First-principles data

With PBEsol ΔSCF on r2SCAN+rVV10 geometries, we obtain for a surface Al atom (bonded to F and 4 O, and to F of the adsorbate; 3.4 Å below the adsorbate-free surface's top heavy atom) beside reacted SiF4 (split into F3Si (on Al, F and O) and F (on Al)) on amorphous Al2O3 with 7.2 F atoms/nm² (at a coverage of 0.90/nm²) (remark: its lab check passed, but had no case like this; one small patch, and a learned potential made the glass; the surface is metastable, as it has a lower form; its calibration, in a metal, may not carry over; other products may be lower) an Al 2p3/2 core-level binding energy (CLBE, from the surface's pre-adsorption vacuum level, aligned to one measured peak) of 81.32 eV.